PbTiAlSnO₆ (space group Pm)
functional: PBEsol
remark: doubtful: the cell and its end members may not have kept one structure
energy of mixing from PbTi2SnO6 and PbAl2SnO6 in the Amm2 structure: 56.79 meV/atom